Formula; System; Theory; Remark; ¹⁷O quadrupolar coupling constant C_Q [MHz]
InGaZnO4 in the amorphous state; "O atom (bonded to 1 In, 1 Ga and 1 Zn; 2.58 Å from the defect) at interstitial H (charge -1; as H on metal; nearest metals Zn at 1.6 Å, Ga at 1.8 Å, Ga at 2.7 Å, In at 3.1 Å and Ga at 3.3 Å)"; LAK on r2SCAN geometries; "such values missed their lab check; a learned potential made the glass; usually not the lowest form at this charge"; 4.42